DFT results

formula & space group & method & result \\
\hline
TcNb₂Ta₂ & I4/mmm, tetragonal & r²SCAN & N(E_F) with SOC 0.73 per eV per atom \\
PtCuAg2 & Pmm2 & r²SCAN & N(E_F) with SOC 0.31 per eV per atom \\
HgCd4Po5 & R3m & r2SCAN+rVV10 & N(E_F) with SOC 0.00 per eV per atom \\
Ca3Zr2TaN6 & C2/m & r²SCAN & N(E_F) with SOC 0.15 per eV per atom; cohesive energy E_c including the spin-orbit interaction 6.14 eV per atom \\
Ir₂Y₃Ge₃ & Cmcm, orthorhombic & r²SCAN & N(E_F) with SOC 0.38 per eV per atom \\
Sc5Sn2Bi2 & Cmce & r²SCAN & N(E_F) with SOC 0.61 per eV per atom \\
HfPu₃Rb₄Se₈ & R3̄m, rhombohedral & r2SCAN+rVV10 & N(E_F) with SOC 0.85 per eV per atom \\
OsPbBa₂O₆ & P1̄, triclinic & r²SCAN & N(E_F) with SOC 0.29 per eV per atom \\
Mo₂Nb₃Ta₂ & C2/m, monoclinic & r²SCAN & N(E_F) with SOC 0.92 per eV per atom \\
Ga₃Ir₂Ca₃ & Pnma, orthorhombic & r²SCAN & N(E_F) with SOC 0.43 per eV per atom \\
Ti6WIn & R-3m & r²SCAN & N(E_F) with SOC 0.79 per eV per atom \\
Au₆PtPd₅ & Immm, orthorhombic & r²SCAN & N(E_F) with SOC 0.52 per eV per atom \\